Simulation summary

formula & system & functional & result \\
\hline
the second intermediate in the aqueous oxidation of the Ge-Si bond of Ge(SiH3)(OH)2-SiH3 (a cluster model of SiGe) by HO2⁻ & no further explicit waters, etchant at 1 mol/L, multistep oxidation; at this point: with the bond broken and nothing in its place & ωB97M-V/SMD//B3LYP-D4 & partial charge on the central Ge from IAO population analysis 0.37 e; IAO-derived partial atomic charge on the Si being displaced 1.02 e \\
second intermediate in the aqueous cleavage of the Ge-Ge bond of Ge(GeH3)F2-GeH3 (a cluster model of germanium) by OH⁻ & 3 further explicit waters, etchant at 1 mol/L, associative path; at this point: with the bond broken and a new group on the center & ωB97M-V/SMD//B3LYP-D4 & partial charge on the central Ge from IAO population analysis 1.41 e; IAO-derived partial atomic charge on the Ge being displaced -0.40 e; Ge–O Wiberg index for the newly created bond 0.78 \\
second intermediate in the aqueous cleavage of the Ge-Ge bond of GeH2F-GeH3 (a cluster model of germanium) by OH⁻ & 3 further explicit waters, etchant at 1 mol/L, associative path; at this point: with the bond broken and a new group on the center & ωB97M-V/SMD//B3LYP-D4 & partial charge on the central Ge from IAO population analysis 1.24 e; IAO-derived partial atomic charge on the Ge being displaced -0.38 e; Ge–O Wiberg index for the newly created bond 0.81 \\
second transition state in the aqueous oxidation of the Ge-Ge bond of GeH(SiH3)2-GeH3 (a cluster model of SiGe) by HO2⁻ & 3 further explicit waters, etchant at 1 mol/L, multistep oxidation; at this point: Ge-O forms and O-O breaks & ωB97M-V/SMD//B3LYP-D4 & partial charge on the central Ge from IAO population analysis -0.47 e; IAO-derived partial atomic charge on the Ge being displaced 0.83 e; Ge-O Wiberg bond order (forming bond) 0.15 \\